* orthorhombic RbSb in #19: Boltzmann equation in r2SCAN share of the lattice thermal conductivity that is tunnelling between modes at 300 K by the Boltzmann equation in r2SCAN 27.31 %, ratio of the best direction's lattice thermal conductivity to the worst's at 300 K by the Boltzmann equation in r2SCAN 1.99, lattice thermal conductivity in its worst direction at 300 K by the Boltzmann equation in r2SCAN 0.23 W/(m K), mean width of the phonons, as a share of their frequency, at 300 K by the Boltzmann equation in r2SCAN 4.54 %, mean lattice thermal conductivity at 300 K by the Boltzmann equation in r2SCAN 0.32 W/(m K)
* tetragonal Sn3PtSr in #107, wavelength: 827, thickness: 10: r²SCAN least plasma energy over polarisations 3.83 eV, ratio of the second-greatest to the greatest of the three principal plasma energies 1, reflectance at 827 nm 59 %, plasmonic quality −ε1/ε2 at 827 nm 0.03, lightness L* 79, redness a* 0.00
* TlGdW2O8 in C2/c: HSE06, on the structure from r2SCAN+U electronic permittivity 4.48
* monoclinic SiPN3 in #4: r2SCAN-L mean shielding of ³¹P 335 ppm, spread of ³¹P's shielding between its sites 0 ppm